When KPtVS4 (P42/mnm) is calculated with r2SCAN+rVV10, the density is 3.86 g/cm³, the energy above competing phases is 25 meV/atom and the cohesive energy is 4.45 eV/atom. When Ca₁₅Eu(O₂)₁₆ (Cm, no. 8) is calculated with DFT (r2SCAN), the volume is 12 Å³ per atom. When CsTh₂As₂P (P3̄m1, no. 164) is calculated with r2SCAN+rVV10, the volume is 32 Å³ per atom. We ran DFT (r2SCAN) on PrPd3Be2 (C2/m) and found that its density is 8.34 g/cm³, its energy above competing phases is 110 meV/atom and its states at Fermi level is 0.40 per eV per atom. When Ca₆FeCrN₆ (P6̄, no. 174) is calculated with DFT (r2SCAN) (remark: the magnetic order is undecided), the largest atomic moment is 2.59 μB and the magnetisation is 0.00 T. When NaRaBiTe3 (Cmcm) is calculated with r2SCAN+rVV10, the shear modulus is 17 GPa and the Young's modulus is 43 GPa. When Na₃Ga₃Sb₄ (I4̄3d, no. 220) is calculated with DFT (r2SCAN), the volume is 25 Å³ per atom. We ran DFT (r2SCAN) on Co₅Ga₂As₂ (R3̄m, no. 166) and found that its bulk modulus is 54 GPa. When Ti₃CrC₄ (R3̄m, no. 166) is calculated with DFT (r2SCAN), the density is 5.18 g/cm³, the cohesive energy is 6.69 eV/atom and the states at Fermi level is 0.201 per eV per atom. We ran HSE06 with spin-orbit coupling where it matters, at 300 K on CaMg₂Te₃ (Pnnm, no. 58) and found that its density-of-states mass of the holes in HSE06 is 0.87 mₑ. When Ni6IrZn3Ga2 (Pmmm) is calculated with DFT (r2SCAN), the net moment is 0.0 μB per atom. We ran DFT (r2SCAN) on the (103) surface of Ta2Si (I4/mcm) and found that its surface energy is 2.9 J/m². We ran DFT (r2SCAN) on the Y₂PtSi₆(010) surface (Cmce, no. 64) and found that its work function is 4.2 eV. We ran hybrid DFT (HSE06) on NaMgAlH6 (P-31c) and found that its computed least direct gap is 4.77 eV. When B₄AsP₃ (Pmn2₁, no. 31) is calculated with DFT (r2SCAN), the computed band gap is 1.2 eV. We ran DFT (r2SCAN) on the neutral In vacancy (V_In) in In₂Ti₂Ta₂N₃ (R3̄m, no. 166) and found that its change of the net moment by a vacancy is 0.00 μB. When NiHf3S6 (R3) is calculated with hybrid DFT (HSE06), the computed least direct gap is 1.51 eV and the computed band gap with spin-orbit coupling is 1.19 eV. When RaO (F-43m) is calculated with r2SCAN+rVV10, the energy of formation is -2.5 eV per atom. We ran HSEsol on Ba₈Bi₈HCl₃₉ (P2, no. 3) and found that its energy of formation is -1.7 eV per atom. When the KSrRh₄As₄(010) surface (Cmmm, no. 65) is calculated with RPBE, the adsorption energy of C by RPBE is 3.29 eV, the adsorption energy of CH3 by RPBE is 0.53 eV and the adsorption energy of C less that of CH3 by RPBE is 2.76 eV. When MgRh₃Ge₂ (Pnma, no. 62) is calculated with DFT (r2SCAN), the bulk modulus is 131 GPa. We ran r2SCAN+rVV10 on Al₅Sb₃Te₃ (I2₁2₁2₁, no. 24) and found that its computed band gap is 1.5 eV. When the Sc₂Os(211) surface (I4/mcm, no. 140) is calculated with DFT (r2SCAN), the work function is 3.6 eV. When SrCa₂AlO₄F (I4/mcm, no. 140) is calculated with DFT (r2SCAN), the energy of formation is -3.4 eV per atom.